Simulation summary

1. CaRhZn [C2/m, No. 12], Ag_Zn, sublattice concentration 1/12: HSE06 electronic density of states near the Fermi level (within about 0.4 eV) 0.376 states/eV per atom
2. Zn3In2Ge3N8 [Cmm2], C substituting for N (next to 1 In and 3 Zn), 1 in 16: PBEsol electronic density of states near the Fermi level (within about 0.4 eV) 0.106 states/eV per atom
3. CoPtNiSi₆ [P3m1, No. 156], neutral V_Pt, 36-atom host supercell: r²SCAN electronic density of states near the Fermi level (within about 0.4 eV) 0.219 states/eV per atom
4. VFeIrPt [Pmmm, No. 47], Co_Fe, sublattice concentration 1/8: PBEsol (remark: doubtful) electronic density of states near the Fermi level (within about 0.4 eV) 0.837 states/eV per atom, degree of spin polarisation around E_F -33.47 %, total spin moment per cell 11.16 μ_B, largest on-site spin moment 2.288 μ_B
5. Hf2Zr2NbN5 [I4mm], P substituting for N (next to 4 Hf and 2 Zr), 1 in 25: HSE06 electronic density of states near the Fermi level (within about 0.4 eV) 0.251 states/eV per atom
6. Hf₅Ga [Cmmm, No. 65]: r²SCAN electronic density of states near the Fermi level (within about 0.4 eV) 0.940 states/eV per atom
7. WMoS2Te2 [P21/m], Sc substituting for Mo, 1 in 4: optB88-vdW electronic density of states near the Fermi level (within about 0.4 eV) 0.388 states/eV per atom
8. Ti₃TaNb₃C₇ [R3m, No. 160]: r2SCAN+SOC electronic density of states near the Fermi level (within about 0.4 eV) 0.290 states/eV per atom